[scalar-relativistic PBE0] isolated system of one neutral ruthenium atom and one neutral lead atom, most stable electronic state found, E = 0 for the dissociated atoms (remark: not checked against measurements; lacks spin-orbit coupling, which matters here): interatomic potential energy U(r) at r = 1.1 Å = 194.8 eV, interatomic potential energy U(r) at r = 1.2 Å = 127.9 eV, interatomic potential energy U(r) at r = 1.3 Å = 84.05 eV, interatomic potential energy U(r) at r = 1.4 Å = 54.87 eV, interatomic potential energy U(r) at r = 1.5 Å = 35.49 eV, interatomic potential energy U(r) at r = 1.6 Å = 22.60 eV
[scalar-relativistic r²SCAN] isolated system of one neutral hydrogen atom and one neutral iridium atom, most stable electronic state found, E = 0 for the dissociated atoms (remark: not checked against measurements): interatomic potential energy U(r) at r = 0.07 Å = 8347.0 eV, interatomic potential energy U(r) at r = 0.1 Å = 4750.6 eV, interatomic potential energy U(r) at r = 0.125 Å = 3248.3 eV, interatomic potential energy U(r) at r = 0.15 Å = 2321.4 eV, interatomic potential energy U(r) at r = 0.2 Å = 1287.7 eV, interatomic potential energy U(r) at r = 0.25 Å = 783.3 eV
[scalar-relativistic CCSD(T)] isolated system of one neutral silver atom and one neutral thallium atom, most stable electronic state found, E = 0 for the dissociated atoms (remark: not checked against measurements; lacks spin-orbit coupling, which matters here): interatomic potential energy U(r) at r = 2 Å = 2.517 eV, interatomic potential energy U(r) at r = 2.2 Å = -0.267 eV, interatomic potential energy U(r) at r = 2.4 Å = -1.388 eV
[scalar-relativistic PBE0] isolated system of one neutral phosphorus atom and one neutral palladium atom, most stable electronic state found, E = 0 for the dissociated atoms (remark: not checked against measurements): interatomic potential energy U(r) at r = 0.6 Å = 727.5 eV, interatomic potential energy U(r) at r = 0.7 Å = 442.8 eV, interatomic potential energy U(r) at r = 0.8 Å = 275.3 eV, interatomic potential energy U(r) at r = 0.9 Å = 166.1 eV, interatomic potential energy U(r) at r = 1 Å = 99.48 eV, interatomic potential energy U(r) at r = 1.1 Å = 59.91 eV
[scalar-relativistic PBE0] isolated system of one neutral lithium atom and one neutral zinc atom, most stable electronic state found, E = 0 for the dissociated atoms (remark: not checked against measurements): interatomic potential energy U(r) at r = 2.2 Å = 0.262 eV, interatomic potential energy U(r) at r = 2.4 Å = -0.002 eV, interatomic potential energy U(r) at r = 2.6 Å = -0.126 eV
[scalar-relativistic MP2] isolated system of one neutral sulfur atom and one neutral calcium atom, most stable electronic state found, E = 0 for the dissociated atoms (remark: not checked against measurements): interatomic potential energy U(r) at r = 0.15 Å = 11147.6 eV, interatomic potential energy U(r) at r = 0.2 Å = 6395.4 eV, interatomic potential energy U(r) at r = 0.25 Å = 4073.0 eV, interatomic potential energy U(r) at r = 0.3 Å = 2806.1 eV, interatomic potential energy U(r) at r = 0.35 Å = 1931.3 eV, interatomic potential energy U(r) at r = 0.4 Å = 1364.8 eV
[scalar-relativistic CCSD(T)] an isolated pair of neutral Li and Co atoms, lowest electronic state found, relative to the separate atoms (remark: not checked against measurements): interatomic potential energy U(r) at r = 0.7 Å = 60.08 eV, interatomic potential energy U(r) at r = 0.8 Å = 35.01 eV, interatomic potential energy U(r) at r = 0.9 Å = 20.79 eV, interatomic potential energy U(r) at r = 1 Å = 12.90 eV, interatomic potential energy U(r) at r = 1.1 Å = 8.086 eV, interatomic potential energy U(r) at r = 1.3 Å = 3.431 eV
[scalar-relativistic r²SCAN] isolated system of one neutral vanadium atom and one neutral lutetium atom, most stable electronic state found, E = 0 for the dissociated atoms (remark: not checked against measurements): interatomic potential energy U(r) at r = 0.7 Å = 618.7 eV, interatomic potential energy U(r) at r = 0.8 Å = 353.1 eV, interatomic potential energy U(r) at r = 0.9 Å = 204.7 eV
[scalar-relativistic MP2] single gas-phase pair of neutral Ar atoms, most stable electronic state found, E = 0 for the dissociated atoms (remark: the same calculation in r2SCAN missed its lab check on noble gases' repulsion below 80 eV): interatomic potential energy U(r) at r = 0.5 Å = 782.6 eV, interatomic potential energy U(r) at r = 0.6 Å = 483.9 eV, interatomic potential energy U(r) at r = 0.7 Å = 322.8 eV, interatomic potential energy U(r) at r = 0.8 Å = 216.0 eV, interatomic potential energy U(r) at r = 0.9 Å = 143.4 eV, interatomic potential energy U(r) at r = 1.1 Å = 64.85 eV
[scalar-relativistic r²SCAN] isolated system of one neutral lanthanum atom and one neutral osmium atom, most stable electronic state found, E = 0 for the dissociated atoms (remark: not checked against measurements): interatomic potential energy U(r) at r = 0.9 Å = 511.1 eV, interatomic potential energy U(r) at r = 1 Å = 313.4 eV
[scalar-relativistic PBE0] isolated system of one neutral silicon atom and one neutral potassium atom, most stable electronic state found, E = 0 for the dissociated atoms (remark: not checked against measurements): interatomic potential energy U(r) at r = 1.6 Å = 7.947 eV, interatomic potential energy U(r) at r = 1.8 Å = 4.009 eV, interatomic potential energy U(r) at r = 2 Å = 1.963 eV, interatomic potential energy U(r) at r = 2.2 Å = 0.377 eV, interatomic potential energy U(r) at r = 2.4 Å = -0.691 eV, interatomic potential energy U(r) at r = 2.6 Å = -1.274 eV
[scalar-relativistic PBE0] isolated system of one neutral chromium atom and one neutral indium atom, most stable electronic state found, E = 0 for the dissociated atoms (remark: not checked against measurements): interatomic potential energy U(r) at r = 2 Å = 2.270 eV, interatomic potential energy U(r) at r = 2.2 Å = 0.562 eV, interatomic potential energy U(r) at r = 2.4 Å = -0.420 eV, interatomic potential energy U(r) at r = 2.6 Å = -0.850 eV
[scalar-relativistic PBE0] isolated system of one neutral bromine atom and one neutral lead atom, most stable electronic state found, E = 0 for the dissociated atoms (remark: not checked against measurements): interatomic potential energy U(r) at r = 0.8 Å = 655.0 eV, interatomic potential energy U(r) at r = 0.9 Å = 404.2 eV, interatomic potential energy U(r) at r = 1 Å = 253.7 eV
[scalar-relativistic LDA] isolated system of one neutral hydrogen atom and one neutral chromium atom, most stable electronic state found, E = 0 for the dissociated atoms (remark: not checked against measurements): interatomic potential energy U(r) at r = 1.2 Å = -0.800 eV, interatomic potential energy U(r) at r = 1.3 Å = -1.731 eV
[scalar-relativistic Hartree-Fock] isolated system of one neutral helium atom and one neutral lead atom, most stable electronic state found, E = 0 for the dissociated atoms (remark: not checked against measurements; lacks spin-orbit coupling, which matters here): interatomic potential energy U(r) at r = 0.6 Å = 170.4 eV, interatomic potential energy U(r) at r = 0.7 Å = 105.7 eV, interatomic potential energy U(r) at r = 0.8 Å = 67.87 eV, interatomic potential energy U(r) at r = 0.9 Å = 44.15 eV, interatomic potential energy U(r) at r = 1 Å = 28.91 eV, interatomic potential energy U(r) at r = 1.1 Å = 19.07 eV
[scalar-relativistic Hartree-Fock] isolated system of one neutral argon atom and one neutral molybdenum atom, most stable electronic state found, E = 0 for the dissociated atoms (remark: not checked against measurements): interatomic potential energy U(r) at r = 1.2 Å = 60.71 eV, interatomic potential energy U(r) at r = 1.3 Å = 42.41 eV, interatomic potential energy U(r) at r = 1.4 Å = 30.04 eV, interatomic potential energy U(r) at r = 1.5 Å = 21.45 eV, interatomic potential energy U(r) at r = 1.6 Å = 15.42 eV, interatomic potential energy U(r) at r = 1.8 Å = 7.963 eV
[scalar-relativistic Hartree-Fock] an isolated pair of neutral He and Re atoms, lowest electronic state found, relative to the separate atoms (remark: not checked against measurements; lacks spin-orbit coupling, which matters here): interatomic potential energy U(r) at r = 3.25 Å = 0.075 eV
[scalar-relativistic MP2] isolated system of one neutral neon atom and one neutral lead atom, most stable electronic state found, E = 0 for the dissociated atoms (remark: not checked against measurements; lacks spin-orbit coupling, which matters here): interatomic potential energy U(r) at r = 1.5 Å = 12.21 eV, interatomic potential energy U(r) at r = 1.6 Å = 8.039 eV, interatomic potential energy U(r) at r = 1.8 Å = 3.547 eV, interatomic potential energy U(r) at r = 2 Å = 1.576 eV, interatomic potential energy U(r) at r = 2.2 Å = 0.689 eV, interatomic potential energy U(r) at r = 2.4 Å = 0.286 eV
[scalar-relativistic Hartree-Fock] isolated system of one neutral hydrogen atom and one neutral potassium atom, most stable electronic state found, E = 0 for the dissociated atoms (remark: not checked against measurements): interatomic potential energy U(r) at r = 0.6 Å = 44.03 eV, interatomic potential energy U(r) at r = 0.7 Å = 27.82 eV, interatomic potential energy U(r) at r = 0.8 Å = 18.79 eV, interatomic potential energy U(r) at r = 0.9 Å = 13.53 eV, interatomic potential energy U(r) at r = 1 Å = 10.04 eV, interatomic potential energy U(r) at r = 1.1 Å = 7.498 eV
[scalar-relativistic LDA] isolated system of one neutral titanium atom and one neutral tantalum atom, most stable electronic state found, E = 0 for the dissociated atoms (remark: not checked against measurements): interatomic potential energy U(r) at r = 0.7 Å = 623.3 eV, interatomic potential energy U(r) at r = 0.8 Å = 357.1 eV, interatomic potential energy U(r) at r = 0.9 Å = 207.7 eV
[scalar-relativistic MP2] isolated system of one neutral cobalt atom and one neutral tantalum atom, most stable electronic state found, E = 0 for the dissociated atoms (remark: not checked against measurements; lacks spin-orbit coupling, which matters here): interatomic potential energy U(r) at r = 1 Å = 120.9 eV, interatomic potential energy U(r) at r = 1.1 Å = 67.95 eV
[scalar-relativistic r²SCAN] isolated system of one neutral aluminum atom and one neutral potassium atom, most stable electronic state found, E = 0 for the dissociated atoms (remark: not checked against measurements): interatomic potential energy U(r) at r = 0.9 Å = 113.2 eV, interatomic potential energy U(r) at r = 1 Å = 79.43 eV, interatomic potential energy U(r) at r = 1.1 Å = 54.17 eV, interatomic potential energy U(r) at r = 1.2 Å = 36.69 eV, interatomic potential energy U(r) at r = 1.3 Å = 24.98 eV, interatomic potential energy U(r) at r = 1.4 Å = 17.22 eV
[scalar-relativistic CCSD(T)] isolated system of one neutral sodium atom and one neutral bromine atom, most stable electronic state found, E = 0 for the dissociated atoms (remark: not checked against measurements): interatomic potential energy U(r) at r = 1.1 Å = 43.71 eV, interatomic potential energy U(r) at r = 1.2 Å = 30.12 eV, interatomic potential energy U(r) at r = 1.3 Å = 20.82 eV, interatomic potential energy U(r) at r = 1.4 Å = 14.02 eV, interatomic potential energy U(r) at r = 1.5 Å = 8.886 eV, interatomic potential energy U(r) at r = 1.6 Å = 5.030 eV
[scalar-relativistic Hartree-Fock] an isolated pair of neutral P and Ir atoms, lowest electronic state found, relative to the separate atoms (remark: not checked against measurements): interatomic potential energy U(r) at r = 0.25 Å = 10685.7 eV, interatomic potential energy U(r) at r = 0.3 Å = 6828.2 eV, interatomic potential energy U(r) at r = 0.35 Å = 4583.4 eV, interatomic potential energy U(r) at r = 0.4 Å = 3184.6 eV, interatomic potential energy U(r) at r = 0.45 Å = 2256.1 eV, interatomic potential energy U(r) at r = 0.5 Å = 1626.5 eV
[scalar-relativistic CCSD(T)] isolated system of one neutral strontium atom and one neutral technetium atom, most stable electronic state found, E = 0 for the dissociated atoms (remark: not checked against measurements): interatomic potential energy U(r) at r = 1 Å = 194.4 eV, interatomic potential energy U(r) at r = 1.1 Å = 122.4 eV, interatomic potential energy U(r) at r = 1.2 Å = 77.84 eV, interatomic potential energy U(r) at r = 1.3 Å = 49.77 eV, interatomic potential energy U(r) at r = 1.4 Å = 31.43 eV, interatomic potential energy U(r) at r = 1.5 Å = 19.61 eV
[scalar-relativistic ωB97M-V] isolated system of one neutral rubidium atom and one neutral tellurium atom, most stable electronic state found, E = 0 for the dissociated atoms (remark: not checked against measurements): interatomic potential energy U(r) at r = 1.3 Å = 80.44 eV, interatomic potential energy U(r) at r = 1.4 Å = 55.94 eV, interatomic potential energy U(r) at r = 1.5 Å = 38.96 eV, interatomic potential energy U(r) at r = 1.6 Å = 27.23 eV, interatomic potential energy U(r) at r = 1.8 Å = 13.44 eV, interatomic potential energy U(r) at r = 2 Å = 6.177 eV
[scalar-relativistic Hartree-Fock] isolated system of one neutral krypton atom and one neutral gold atom, most stable electronic state found, E = 0 for the dissociated atoms (remark: not checked against measurements): interatomic potential energy U(r) at r = 2.4 Å = 1.235 eV, interatomic potential energy U(r) at r = 2.6 Å = 0.742 eV, interatomic potential energy U(r) at r = 2.8 Å = 0.460 eV, interatomic potential energy U(r) at r = 3 Å = 0.289 eV
[scalar-relativistic MP2] isolated system of one neutral cobalt atom and one neutral bismuth atom, most stable electronic state found, E = 0 for the dissociated atoms (remark: not checked against measurements; lacks spin-orbit coupling, which matters here; less sure, as one determinant describes the pair poorly): interatomic potential energy U(r) at r = 1.2 Å = 78.82 eV, interatomic potential energy U(r) at r = 1.3 Å = 48.66 eV, interatomic potential energy U(r) at r = 1.8 Å = 4.507 eV, interatomic potential energy U(r) at r = 2 Å = 0.636 eV
[scalar-relativistic PBE0] isolated system of one neutral krypton atom and one neutral molybdenum atom, most stable electronic state found, E = 0 for the dissociated atoms (remark: not checked against measurements): interatomic potential energy U(r) at r = 0.3 Å = 9425.1 eV, interatomic potential energy U(r) at r = 0.35 Å = 6285.8 eV, interatomic potential energy U(r) at r = 0.4 Å = 4407.7 eV, interatomic potential energy U(r) at r = 0.45 Å = 3209.3 eV, interatomic potential energy U(r) at r = 0.5 Å = 2295.2 eV, interatomic potential energy U(r) at r = 0.6 Å = 1242.4 eV
[scalar-relativistic Hartree-Fock] isolated system of one neutral carbon atom and one neutral cesium atom, most stable electronic state found, E = 0 for the dissociated atoms (remark: not checked against measurements): interatomic potential energy U(r) at r = 1 Å = 74.35 eV, interatomic potential energy U(r) at r = 1.1 Å = 48.62 eV, interatomic potential energy U(r) at r = 1.2 Å = 31.73 eV, interatomic potential energy U(r) at r = 1.3 Å = 20.87 eV, interatomic potential energy U(r) at r = 1.4 Å = 13.96 eV, interatomic potential energy U(r) at r = 1.5 Å = 9.574 eV
[scalar-relativistic CCSD(T)] isolated system of one neutral carbon atom and one neutral barium atom, most stable electronic state found, E = 0 for the dissociated atoms (remark: not checked against measurements): interatomic potential energy U(r) at r = 0.45 Å = 944.9 eV, interatomic potential energy U(r) at r = 0.5 Å = 702.8 eV, interatomic potential energy U(r) at r = 0.6 Å = 405.1 eV, interatomic potential energy U(r) at r = 0.7 Å = 247.8 eV, interatomic potential energy U(r) at r = 0.8 Å = 158.0 eV, interatomic potential energy U(r) at r = 0.9 Å = 101.7 eV
[scalar-relativistic r²SCAN] an isolated pair of neutral He and Rh atoms, lowest electronic state found, relative to the separate atoms (remark: not checked against measurements): interatomic potential energy U(r) at r = 1.3 Å = 3.013 eV, interatomic potential energy U(r) at r = 1.4 Å = 1.809 eV, interatomic potential energy U(r) at r = 1.5 Å = 1.140 eV, interatomic potential energy U(r) at r = 1.6 Å = 0.784 eV, interatomic potential energy U(r) at r = 1.8 Å = 0.515 eV, interatomic potential energy U(r) at r = 2 Å = 0.307 eV